At the r²SCAN ΔSCF level, a Ga atom (neighbours O at 1.81, 1.84, 1.86 and 1.87 Å; nearest metal Zn at 3.00 Å; 3.27 Å from the defect) at interstitial H (charge +1; as a hydroxyl; nearest metals In at 2.5 Å, Zn at 2.5 Å, Zn at 2.5 Å, Ga at 2.7 Å and Ga at 3.0 Å) in non-crystalline In–Ga–Zn oxide with [In]:[Ga]:[Zn] = 3:1:2 (remark: not checked against measurements; a learned potential made the glass; without the cell's charged background, about 0.2 eV higher per unit of positive charge) shows a core-level Ga 2p binding-energy shift (relative to its element's mean in the defect-free film) of -0.27 eV. According to rev-vdW-DF2, pseudomorphic Rh on bare ZrN(100) (remark: the same calculation in r2SCAN+rVV10 missed its lab check on wetting) has an energy per atom to add monolayer 1 from the unstrained bulk metal (negative if it wets) of 0.84 eV, an energy per atom to add monolayer 2 from the unstrained bulk metal of 0.54 eV, an energy per atom to add monolayer 3 from the unstrained bulk metal of -0.34 eV, a change in surface energy from the first monolayer, against the bulk metal of 1.29 J/m² and a binding energy per atom of the first monolayer against free atoms (positive if bound) of 5.27 eV. At the dielectric-dependent range-separated hybrid r²SCAN level, Os_Mo point defect in suspended monolayer 2H-MoTe2 (remark: such values missed their lab check) shows a transition level above valence band (0/-1) of 1.52 eV, a transition level below conduction band (0/-1) of 0.39 eV and a transition level relative to the vacuum level (0/-1) of -3.88 eV. At the TASK on r²SCAN+rVV10 geometries level, the short-circuited Mo(110)/Pca2_1-ZrO2(001)/Mo(110) heterostructure (6-cation-layer film, bcc-Mo strained to the film lattice, abrupt monodomain model, polarization referenced to the cubic fluorite phase) (remark: the same calculation in HSE06 missed its lab check; the film is so thin that its interfaces distort its middle) shows an electron barrier (interface that the polarization points away from) of 1.69 eV, an electron barrier (interface that the polarization points toward) of 1.59 eV, a hole barrier (interface that the polarization points away from) of 3.47 eV and a hole barrier (interface that the polarization points toward) of 3.57 eV. According to harmonic transition-state theory on rev-vdW-DF2, the surface reaction SiHOCH(CH2N(CH3)2)(CH3)(ads) → dmap(ads) + SiH(ads) on Ni/Si-terminated NiSi(111) (dmap: 1-dimethylamino-2-propoxide) (remark: this method missed its lab check on barriers; the saddle has no imaginary mode on a rigid slab; the barrier may be too low, as DFT didn't follow the whole path) has a log10 of the backward rate constant in s⁻¹ (300 °C, per site at unit coverages) of 3.5. At the DFT-HSE06 level, FE o-phase HfO2 (Pca2_1) containing clusters of adjacent substitutional Y atoms (12.5% of cations) and compensating O vacancies (3.12% of O sites) (σ = 0, Hf28Y4O62 supercell) (remark: not checked against measurements) shows a lattice constant a of 5.245 Å, a lattice constant b of 5.079 Å and a lattice constant c of 5.117 Å. At the ωB97X-D3(BJ) level, gaseous Ni(NMe2) (name: (dimethylamido)nickel) shows a Hirshfeld charge on the Ni atom of 0.21 e, a Hirshfeld charge on the dimethylamido ligand of -0.21 e, a Hirshfeld spin population on the Ni atom of 0.82 and a Hirshfeld spin population on the dimethylamido ligand of 0.18. According to DFT-r2SCAN, a suspended (100)-oriented film, 1.21 nm in thickness, of TaAs [I41md] (7 ML thick) (remark: magnetic here, unlike the bulk, perhaps spuriously; functionals differ widely on its moments) has a largest atomic magnetic moment of 0.14 μB, a lowest atomic magnetic moment (negative if opposed to the largest) of -0.06 μB and a net sum of the atomic magnetic moments (per 28-atom cell) of 0.26 μB. According to rev-vdW-DF2, the band of the rock of CH3 bonded to Si (mixed with the antisymmetric Si-C stretch of CH3 bonded to Si; the 3rd highest in wavenumber of 3 such; one mode per cell) at the reacting site after the step N-H* + SiMe2(NMe2)2 → N-SiMe2(NMe2)* + HNMe2 on β-Si3N4(0001) surface terminated with 6.0 NH2 and 6.0 NH per nm² (slab model with a cell area of 1.5 nm²) (remark: such values missed their lab check in r2SCAN+rVV10; the product may have lower forms) has a harmonic wavenumber of 660 cm-1. According to LAK on r²SCAN geometries, an O atom (bonded to 4 In; 2.88 Å from the defect) at an O vacancy (charge 0; the missing O was bonded to 2 In and 2 Zn; nearest metals Zn at 1.7 Å, In at 2.0 Å, In at 2.1 Å, Zn at 2.4 Å and In at 3.2 Å) in non-crystalline In–Ga–Zn oxide with [In]:[Ga]:[Zn] = 1:1:2 (remark: such values missed their lab check; a learned potential made the glass) has a quadrupole coupling C_Q of ¹⁷O of 4.97 MHz. At the transition-state theory on PBEsol level, an isolated Rh adatom at an In-alloyed A-type step edge on Rh(111) (In in alternate edge sites) (remark: the same calculation in r2SCAN+rVV10 missed its lab check on barriers; the added element's arrangement is assumed) shows a rate per path of hopping along the step's foot (25 °C) of 0.63 s⁻¹, a rate per path of hopping along the step's foot (100 °C) of 240 s⁻¹, a rate per path of hopping along the step's foot (250 °C) of 200000 s⁻¹ and a rate per path of hopping along the step's foot (400 °C) of 8.5e+06 s⁻¹. According to DD-RSH-CAM, a Ta interstitial defect (Ta(i)) in AlSb [F-43m] (remark: a lower state may be missing; spin-orbit coupling matters here, and is left out; less sure for a partly filled d or f shell; this method missed its lab check) has a transition level above valence band (+2/+1) of 0.67 eV, a transition level below conduction band (+2/+1) of 1.12 eV, a transition level above valence band (+1/0) of 1.05 eV, a transition level below conduction band (+1/0) of 0.74 eV, a transition level above valence band (0/-1) of 1.41 eV and a transition level below conduction band (0/-1) of 0.38 eV.